1. indium gallium oxide (amorphous, 1 In per 2 Ga), In atom (bonded to 6 O; 3.28 Å from the defect) at an O vacancy holding two H (charge +2; as one H on metal and a hydroxyl; the missing O was bonded to 3 Ga; nearest metals Ga at 2.0 Å, Ga at 2.1 Å, Ga at 2.3 Å, Ga at 2.8 Å and Ga at 3.1 Å): LAK on r2SCAN geometries (remark: such values missed their lab check, which had only other elements; a learned potential made the glass) C_Q(¹¹⁵In) 254 MHz
2. decomposition of SiH2Cl2* into SiH2Cl* and Cl* over Si-terminated C54 TiSi2(111) with C6H6 preadsorbed at 1.7 × 10¹⁴ cm⁻², slab area 1.82 × 10⁻¹⁴ cm² per cell: harmonic transition-state theory on RPBE//rev-vdW-DF2 (remark: it may split as it lands; the saddle has no imaginary mode on a rigid slab; the reactant is unbound in this method, so this means little) log10 of the forward rate coefficient in s⁻¹ at 200 °C 10.2, log10 of the forward rate coefficient in s⁻¹ at 300 °C 10.6, log10 of the forward rate coefficient in s⁻¹ at 400 °C 11.0
3. transition state for H diffusion into the ferromagnetic Co(0001) surface, Γ_H = 10.5 nm⁻² (5 atoms per cell), only the most weakly bound adatom displaced, between the most stable site 0–2.15 Å deep and the most stable site 2.15–4.3 Å deep: rev-vdW-DF2 maximum displacement d_max of any host atom in response to all H in the supercell 0.29 Å, elastic energy stored in the cell's host lattice by all its hydrogen atoms 0.41 eV
4. α-quartz SiO2 [P3221], (S_{O}–C_{Si}) defect complex, charge -1, spin 1/2, about C1 symmetry, nucleus: Si with 4 O at 1.60 to 1.62 Å, 2.92 Å from the atom with the most spin: PBEsol on HSE06 geometries (remark: a lower, rearranged state exists) net unpaired spin inside the atomic Voronoi polyhedron 0.022 electrons